Simulation summary

formula  space group  system  functional  remark  result  observed
ordered Ga0.4Al0.6P(0 1 0) slab  Cm  film 3.9 angstroms in thickness  r²SCAN  -  surface energy 0.8 J/m²  -
GaAlN2  P4/mmm  (110) surface, 4.1 Å film  HSE06@PBE  -  calculated smallest direct gap 3.041 eV  -
rock-salt lanthanum monoselenide(1 1 0) slab  Fm-3m  film 8.5 angstroms in thickness  MACE-MPA-0 (machine-learned potential)  -  surface energy 0.8 J/m²  -
trirutile magnesium antimonate(1 0 0) slab  -  film 9.4 angstroms in thickness  GGA-PBEsol  -  electron affinity 6.4 eV  -
ordered InP0.5Sb0.5(11-20) slab  P3m1  film 8.7 angstroms in thickness  GGA-PBE  -  electron affinity 3.6 eV  -
ordered HgTe0.25S0.75  P-43m  Bi_Te, 1 out of 4  r²SCAN  -  lattice constant a 6.104 Å; mean distance from the doped site to its 4 nearest neighbours 2.773 Å; change in volume per atom 0.567 %  -
PdPtSi2(0 1 0) slab  Pmc21  film 6.1 angstroms in thickness  revPBE  -  density of states within about 0.2 eV of the Fermi level 0.471 states/eV per atom  -
CoFe  -  (110)-oriented film, about 10 Å thick, with manganese in place of the outermost cobalt  GGA-PBEsol  -  calculated band gap 0.0 eV  -
ordered Sb2Se1.5Te1.5  -  Cl_Se (6-fold site) in a sheet, 1 out of 6  LDA  doubtful  work function 4.5 eV  -
ordered Al1.5In0.5O3  R3  -  GGA-PBE  -  formation energy -2.6 eV per atom  -
zinc-blende gallium antimonide(1 1 0) slab  -  film 8.8 angstroms in thickness  PBE+rVV10L  -  calculated band gap 0.5 eV  bulk GaSb (sphalerite, F-43m): band gap = 0.72 eV (at Γ)
MoWGe2Si2  Cmmm  -  r2SCAN+D3(BJ)  -  density of states within about 0.4 eV of the Fermi level 0.148 states/eV per atom  -
TaBiN2S  P-6m2  V_N^0 (4-fold site), simulation box of 30 atoms  r²SCAN  doubtful: the result may have an error that comes from the set-up or the analysis  mean outward shift of the defect site's first shell of neighbours 0.288 Å  -
FeB4  Pnnm  (010) surface, 5.3 Å film  LDA  doubtful  density of states within about 0.2 eV of the Fermi level 0.483 states/eV per atom  -
PtSnSSe3  C2/m  -  HSE06@PBE  -  calculated band gap 0.8 eV  -
Mn2ThGe2(1 0 0) slab  I4/mmm  film 8.0 angstroms in thickness  GGA-PBEsol  -  work function 4.1 eV  -
ordered Sc0.5Al0.5N  Pmmn  -  HSE06  -  calculated band gap 2.0 eV  -
RhRu3  Pm-3m  -  PET-OMAD-S (machine-learned potential)  -  bulk modulus 310 GPa  -
ZnCdSSe(0 1 0) slab  Pmc21  film 7.0 angstroms in thickness  GGA-PBEsol  -  ionization energy 5.8 eV  -
Al5BN6  P-62m  -  rev-vdW-DF2  -  bulk modulus 103 GPa  -
Sn2S2SeTe  P3m1  Sb substituting for Te, under -2% of biaxial strain in the (0001) plane (on the ordered crystal's own axes), 1 in 4  PBE+D3(BJ)  -  substitution energy 0.1 eV  -
hexagonal Laves phase Os2Sc  -  Zr_Sc, Zr doping level: 25%  TPSS  -  density of states within about 0.4 eV of the Fermi level 0.902 states/eV per atom  -
TiZn4SiO8  F-43m  -  GGA-PBE  doubtful: it includes the strain energy of another functional's geometry  formation energy -1.9 eV per atom  -
calcium fluoride  -  (010)-oriented film, about 7 Å thick, with hydrogen in place of the outermost fluorine  HSEsol  -  ionization energy 6.6 eV  -